Calculated properties

## Br9Cs3Pu2 (space group No. 164)
r2SCAN+rVV10 results
magnitude of the Pu spin magnetic moment with spin-orbit coupling: 4.57 Bohr magnetons

## MgPtAl4 (space group Cmcm)
r²SCAN results
orbital-resolved DOS at EF for Pt 5d (eV⁻¹ per Pt atom): 0.13
orbital-resolved DOS at EF for Al 3p (eV⁻¹ per Al atom): 0.28

## Ca2Ag5Al5 (space group Pmmm)
r²SCAN results
shear modulus: 47.9 GPa
elastic modulus (E): 120 GPa
Poisson's ratio: 0.25
volumetric mass density: 5.39 g/cm³
bulk modulus: 79.9 GPa
Ranganathan–Ostoja-Starzewski anisotropy index: 0.09

## CuO8S2 (space group No. 12)
r2SCAN+rVV10 results
Bader partial charge averaged over Cu sites: 1.49 e
Bader partial charge averaged over S sites: 4.00 e
Bader partial charge averaged over O sites: -1.19 e

## In2O3 (space group No. 61)
GW (G₀W₀@r2SCAN) results
calculated electronic band gap: 2.87 eV
experiment: In2O3 (cubic, Ia-3): band gap = 2.6 eV (indirect, forbidden)

## Ca2InSn3 (space group No. 65)
r²SCAN results
In 5s PDOS per atom integrated over occupied states: 1.5
DOS-weighted average of E − EF over occupied In 5s states: -4.84 eV
In 5p PDOS per atom integrated over occupied states: 2.0
DOS-weighted average of E − EF over occupied In 5p states: -3.22 eV
Sn 5s PDOS per atom integrated over occupied states: 1.6
DOS-weighted average of E − EF over occupied Sn 5s states: -6.97 eV

## C4H14Cl2N2O6Zn (space group No. 15)
r2SCAN+rVV10 shifted to the HSE06 gap results
refractive index n for 589 nm light polarised at 9° to the c axis: 1.57
index of refraction along b at a wavelength of 589 nm: 1.62
refractive index at 589 nm for light polarized almost perpendicular to the bc plane: 1.70

## Ga7Pd2Sc3 (space group No. 65)
r²SCAN results
Sc 3d PDOS per atom integrated over occupied states: 1.8
DOS-weighted average of E − EF over occupied Sc 3d states: -1.84 eV
Pd 4d PDOS per atom integrated over occupied states: 9.2
DOS-weighted average of E − EF over occupied Pd 4d states: -3.92 eV
Ga 4s PDOS per atom integrated over occupied states: 1.1
DOS-weighted average of E − EF over occupied Ga 4s states: -6.75 eV